Calculated properties

crystal & symmetry & case & theory & result \\
\hline
Ge$_2$N$_3$H & P6$_3$/m, hexagonal & - & r2SCAN meta-GGA & volume 14.6 Å³ per atom \\
Hg$_4$As$_3$P$_5$ & P1, triclinic & - & derived from AMSET without the carriers' screening of phonons (r²SCAN's bands fitted to HSE06's, with spin-orbit coupling), and from the phonons' Boltzmann equation (r²SCAN+rVV10) & ZT_max (p-type, T = 600 K, κ$_{ph}$ scaled from 300 K) 0.61 \\
BeIrSbTe$_2$ & Pca2$_1$, orthorhombic & - & r²SCAN+rVV10 & G-modulus 67 GPa; elastic modulus 164 GPa \\
TlYS2 & R-3m & carriers: holes & a model fitted to full electron-phonon transport (PBEsol, on bands fitted to HSE06's) & optimised power factor S²σ for hole doping (directional mean, model calibrated on full matrix elements) 2.8 μW/(cm K²) \\
AgScSe2 & Fd-3m & temperature: 300, bands: hse06, carriers: holes, doping: 19 & strained cells' levels (r²SCAN, without spin-orbit coupling) & hole deformation potential Ξ$_h$ 2.8 eV \\
Hf6O & P-31c & - & r2SCAN meta-GGA & volume 19.4 Å³ per atom \\
Ba$_2$La$_2$Sc$_2$HfRu$_2$As$_2$O$_8$ & I4/mmm, tetragonal & - & r2SCAN meta-GGA & D$_{calc}$ 7.27 g/cm³; energy relative to competing phases 26 meV per atom; cohesion energy 6.46 eV atom⁻¹; N(E$_F$) 0.23 per eV per atom \\
Rb$_2$Cu$_3$Se$_3$(132) surface & Cmcm, orthorhombic & - & r²SCAN+rVV10 & electron work function 3.60 eV \\
Ca$_2$(O$_2$)F$_2$ & C2/c, monoclinic & - & HSE06 hybrid DFT & computed min. direct gap 6.28 eV \\
LiMgTi$_2$TaC$_2$O$_3$ & R3m, rhombohedral & - & DFT (PBEsol) & intrinsic (phonon-limited) resistivity along the easy transport direction at 300 K 21.89 μΩ cm; ratio of the largest to the smallest principal resistivity 396.77; ρ$_{ph}$(77 K) from Ziman's resistivity formula 2.64 μΩ cm; relative temperature coefficient of the electron-phonon resistivity, d(ln ρ)/dT, at 300 K 0.448 % per K; electron momentum relaxation time at 300 K (Drude model) 11.3 fs; ħω_p (PBEsol) 3.63 eV \\
Ga$_6$W$_{11}$Te$_5$Se$_6$S$_{17}$ & P3, trigonal & - & HSE06 hybrid DFT & computed band gap 1.01 eV \\
SrWO$_4$ (strontium tungstate) & Ia-3d, cubic & temperature: 150 & Boltzmann equation in r²SCAN+U & mean fractional linewidth ⟨Γ/ω⟩ at T = 150 K from the r2SCAN+U phonon Boltzmann equation 2.94 % \\
CdTe$_2$ & Pa-3, cubic & - & r²SCAN+rVV10 & D$_{calc}$ 6.62 g/cm³; energy relative to competing phases 39 meV per atom; cohesion energy 2.42 eV atom⁻¹ \\
Ti$_3$Sb$_4$O$_{12}$ & I-43d, cubic & - & r2SCAN meta-GGA & net magnetic moment μ 0.00 Bohr magnetons per atom \\
Cu$_3$AsO$_4$ & Pmn2$_1$, orthorhombic & - & r²SCAN+U & volume 11.8 Å³ per atom \\
BaAu$_2$SiTe$_4$ & I222, orthorhombic & temperature: 300 & HSE06 hybrid DFT & HSE06 lattice thermal conductivity κ$_{lat}$ in the c direction at 300 K from the phonon Boltzmann equation 0.48 W/(m K) \\